Computed values

[DFT (PBE)] Be5Al3B4 (#215): magnetic moment per atom = 0.00 Bohr magnetons per atom
[vdW-DF3-opt2] LiBaScSe3 (#12): density ρ = 4.74 g/cc
[r2SCAN meta-GGA] NaPbFe2O6 (Pc): atomic volume = 10.5 Å3/atom
[r2SCAN+rVV10] ZrBr2 (#194): density ρ = 5.59 g/cc, ΔE vs. competing phases = -64 meV/atom, cohesive energy E_c = 4.50 eV atom⁻¹ [experimental value: ZrBr2 (phase not stated): density 5 g/cm³]
[r2SCAN+U+rVV10] SrLaMnO4 (#65): atomic volume = 13.5 Å3/atom
[HSE06 hybrid DFT] C40 CrSi2 (P6222): computed band gap = 1.38 eV [experimental value: band gap 0.34 eV (300 K, bulk sample)]
[r2SCAN+U+rVV10] Cs3Mo2Cl9 (#160): computed band gap = 3.61 eV
[r2SCAN+U+rVV10] MgNiO2 (#123): computed E_g (direct) = 3.95 eV